Compound & System & Method & Remark & Molecular desorption activation energy from the local Arrhenius slope at 250 °C [eV] & lg(k$_{des}$/s⁻¹), molecular desorption, T = 150 °C & lg(k$_{des}$/s⁻¹), molecular desorption, T = 250 °C & lg(k$_{des}$/s⁻¹), molecular desorption, T = 350 °C & lg(k$_{des}$/s⁻¹), molecular desorption, T = 450 °C \\
\hline
OH-terminated amorphous SiO$_2$ (4.1 OH nm⁻²) & C6H6 adsorbed, 1.45 nm² surface unit cell & transition-state theory on optB88-vdW//r2SCAN+rVV10 & not checked against measurements; one patch of a glass that a learned potential made; the slab has a lower form & 0.73 & 6.3 & 8.0 & 9.1 & 9.9 \\